First-principles data

r2SCAN meta-GGA predicts that InGaAl3Sb5 (Imm2) has a formation energy of -0.25 eV atom⁻¹.
DFT-LDA predicts that ScAgTe$_2$ (P-42$_1$m) has a formation energy of -0.80 eV atom⁻¹.